ordered WS$_{0.75}$Se$_{1.25}$ (space group P3m1) (ordering with P3m1 symmetry, 25% of pairs unlike) was studied in DFT-LDA (remark: doubtful: it includes the strain energy of another functional's geometry), where its energy of formation equals -0.8 eV per atom.

ordered Ba$_{0.5}$Ca$_{0.5}$NbO$_3$ (space group P4/mmm) was studied in WC (remark: doubtful: it includes the strain energy of another functional's geometry), where its energy of formation equals -3.0 eV per atom.

TiZr2Se6 (space group Immm) was studied in WC (remark: doubtful: it includes the strain energy of another functional's geometry), where its energy of formation equals -1.0 eV per atom.

Sn$_4$NbS$_8$Se$_2$ (space group P3m1) was studied in rev-vdW-DF2, where its energy of formation equals -0.6 eV per atom.

TaTiCSi (space group R3m) was studied in MACE-MPA-0 (machine-learned potential), where its energy of formation equals -0.6 eV per atom.

Within GGA-PBE, ScCuCr2S4 (space group P4/mmm) is found to have an energy of formation of -0.6 eV per atom.

CoNiAl2 (space group P4/mmm) was studied in GGA-PBE, where its energy of formation equals -0.6 eV per atom.

CaPbO3 (space group I4/mcm) was studied in LAK, where its energy of formation equals -1.9 eV per atom.